compound  case  functional  remark  0/-1 CTL relative to the SnO VBM [eV]
O vacancy with added H near the interface of amorphous Al2O3 on SnO(001)  2.7 angstroms inside the SnO from interface 1  HISS  one site in one model; one charge is only metastable; includes a wider rearrangement of the stack; its depth differs with its charge; the same calculation in HSE06 missed its lab check  0.70